Calculated properties

Formula; System; Functional; Remark; Result
free pair of neutral scandium and zinc atoms; lowest-energy electronic solution found, vs. two non-interacting atoms; scalar-relativistic ωB97M-V; not checked against measurements; "V(r = 0.2 Å) 11548.2 eV; V(r = 0.25 Å) 7029.0 eV; V(r = 0.3 Å) 4527.9 eV; V(r = 0.35 Å) 3080.1 eV; V(r = 0.4 Å) 2194.8 eV; V(r = 0.45 Å) 1598.2 eV"
isolated Rb⁰–Rb⁰ atom pair; lowest-energy electronic solution found, vs. two non-interacting atoms; scalar-relativistic PBE0; not checked against measurements; "V(r = 1.3 Å) 71.72 eV; V(r = 1.4 Å) 51.55 eV; V(r = 1.5 Å) 37.29 eV; V(r = 1.6 Å) 27.14 eV; V(r = 1.8 Å) 14.49 eV; V(r = 2 Å) 7.761 eV"
free pair of neutral strontium and bismuth atoms; lowest-energy electronic solution found, vs. two non-interacting atoms; scalar-relativistic CCSD(T); "not checked against measurements; lacks spin-orbit coupling, which matters here; less sure, as one determinant describes the pair poorly"; "V(r = 2.6 Å) 0.442 eV; V(r = 2.8 Å) -0.212 eV"
free pair of neutral aluminum and niobium atoms; lowest-energy electronic solution found, vs. two non-interacting atoms; scalar-relativistic CCSD(T); not checked against measurements; "V(r = 0.8 Å) 232.5 eV; V(r = 0.9 Å) 156.1 eV; V(r = 1 Å) 104.3 eV; V(r = 1.1 Å) 68.23 eV; V(r = 1.2 Å) 44.22 eV; V(r = 1.3 Å) 28.74 eV"
an isolated pair of neutral P and Rb atoms; lowest electronic state found, relative to the separate atoms; scalar-relativistic r²SCAN; not checked against measurements; "V(r = 1.1 Å) 78.88 eV; V(r = 1.2 Å) 52.39 eV; V(r = 1.3 Å) 34.66 eV; V(r = 1.4 Å) 22.95 eV; V(r = 1.5 Å) 15.26 eV; V(r = 1.6 Å) 10.21 eV"
free pair of neutral tungsten and lead atoms; lowest-energy electronic solution found, vs. two non-interacting atoms; scalar-relativistic MP2; "not checked against measurements; lacks spin-orbit coupling, which matters here; less sure, as one determinant describes the pair poorly"; V(r = 2 Å) 3.073 eV
an isolated pair of neutral Li and Tc atoms; lowest electronic state found, relative to the separate atoms; scalar-relativistic ωB97M-V; not checked against measurements; "V(r = 0.8 Å) 63.17 eV; V(r = 0.9 Å) 39.09 eV; V(r = 1 Å) 24.09 eV; V(r = 1.1 Å) 14.87 eV; V(r = 1.2 Å) 9.299 eV; V(r = 1.3 Å) 5.988 eV"
an isolated pair of neutral N atoms; lowest electronic state found, relative to the separate atoms; scalar-relativistic CCSD(T); not checked against measurements; "V(r = 0.7 Å) 24.65 eV; V(r = 0.8 Å) 4.742 eV; V(r = 0.9 Å) -4.713 eV; V(r = 1 Å) -8.578 eV"